Crystal & Space group & System & Method & Remark & Result & expt. \\
\hline
Mg$_{2}$BiLuO$_{6}$ & P-1 & - & r²SCAN & - & volume 13 Å³/atom & - \\
AuTa$_{36}$Si$_{17}$C$_{18}$ & P-6m2 & (10-11) facet & r²SCAN & - & surface energy 2.4 J/m2 & - \\
Al$_{2}$CaO$_{4}$ & P2$_{1}$/m & - & PBEsol, at the ground state's structure & - & estimated depth of Ce³⁺'s 5d level below the conduction band 0.98 eV & - \\
Mn4SiB4 & Immm & - & r²SCAN & the magnetic order is undecided & net moment 0.5 μB/atom & - \\
SnPb$_{7}$Te$_{8}$ & Fm-3m & - & HSE06 & - & theoretical band gap with spin-orbit coupling 0.00 eV & - \\
PaCsAsP & R-3m & - & r²SCAN & - & shear modulus 24 GPa; Young's modulus 60 GPa & - \\
ScAl3Te6 & P-31c & - & r²SCAN+rVV10 & - & energy of formation -0.7 eV/atom & - \\
La2Au & Pnma & (001) surface & PBEsol & - & work function 2.7 eV & - \\
TiSi$_{2}$ & I4/mmm & (1 0 3) facet & r²SCAN & - & work function 4.2 eV & TiSi2 (Fddd): work function 3.95 eV \\
Zn$_{2}$Y & Imma & - & r²SCAN & - & density 6.17 g/cm³; energy above competing phases -50 meV/atom; cohesive energy 2.81 eV/atom; states at Fermi level 0.52 per eV per atom & - \\
Co5Au2Ga2 & I4/mmm & - & r²SCAN & - & bulk modulus 159 GPa & - \\
Al$_{16}$Na$_{3}$Ge$_{2}$ & Cmmm & - & r²SCAN+rVV10 & - & energy of formation 0.0 eV/atom & - \\
Al$_{4}$Ba & I4/mmm & - & PBEsol & - & energy of formation -0.2 eV/atom & formation enthalpy -28 kcal/mol (298 K) \\
(CO2)(SO2F2) & P-421m & (110) surface & r²SCAN+rVV10 & - & surface energy 0.1 J/m2 & - \\
InPtIrBa$_{5}$ & Ima2 & - & r²SCAN & - & shear modulus 12 GPa; Young's modulus 31 GPa & - \\
Fe$_{3}$MnN$_{4}$ & Pmc2$_{1}$ & - & r²SCAN & - & net moment 0.1 μB/atom & - \\
Hf$_{14}$MgScC$_{8}$N$_{8}$ & Pm & - & r²SCAN & - & net moment 0.0 μB/atom & - \\
Ba4LaSbSe4 & I4/m & - & r²SCANh & - & theoretical band gap 1.5 eV & - \\
HfNdSbO$_{6}$ & P312 & - & HSE06 & - & density 7.12 g/cm³; energy above competing phases 39 meV/atom & - \\
Al$_{2}$Ga$_{2}$TcRe$_{3}$Si$_{4}$ & P4mm & (1 0 0) facet & r²SCAN & - & surface energy 2.5 J/m2 & - \\
Ba3SrTi4O12 & I4mm & (211) surface & r²SCAN & may be polar & surface energy 2.0 J/m2 & - \\
B2O2S & P63/mcm & - & the study of doping limits (r²SCAN+rVV10, against HSE06's band edges) & - & p-type doping limit above the valence-band top -0.40 eV & - \\
ordered Sn$_{0.1}$Si$_{0.9}$ & P-1 & - & r²SCAN+rVV10 & - & bulk modulus 91 GPa & - \\
Zr$_{3}$As$_{2}$ & Pnma & (2 0 1) facet & r²SCAN & - & surface energy 1.6 J/m2 & - \\
Na$_{3}$BO$_{3}$ & P2$_{1}$/c & - & r²SCAN & - & bulk modulus 57 GPa & - \\
Cs15Ca16CrI16Br32 & Cm & - & r²SCAN0 & - & energy above competing phases 21 meV/atom & - \\
CoNi$_{3}$La$_{8}$O$_{16}$ & C2/m & - & r²SCAN+U & - & shear modulus 51 GPa; Young's modulus 137 GPa & - \\
SiBCP & P3m1 & - & r²SCAN+rVV10 & - & net moment 0.0 μB/atom & - \\
Fr2O & R-3m & - & r²SCAN with spin-orbit coupling & - & spin splitting at the valence edge in r2SCAN 0.000 meV; linear coefficient of the valence edge's spin splitting in r2SCAN 0.00 eV Å; share of Rashba's pattern in the valence edge's spins in r2SCAN 0.00 %; spin splitting at the conduction edge in r2SCAN 0.000 meV; linear coefficient of the conduction edge's spin splitting in r2SCAN 0.00 eV Å & - \\
ScVC2 & P63/mmc & - & r²SCAN & - & density 4.70 g/cm³; cohesive energy 6.63 eV/atom; states at Fermi level 0.324 per eV per atom & - \\
Sn$_{4}$Y$_{18}$Rb$_{3}$Se$_{17}$ & Cm & - & r²SCAN & - & volume 27 Å³/atom & - \\
Al$_{2}$OsY & Cmcm & - & r²SCAN & - & bulk modulus 89 GPa & - \\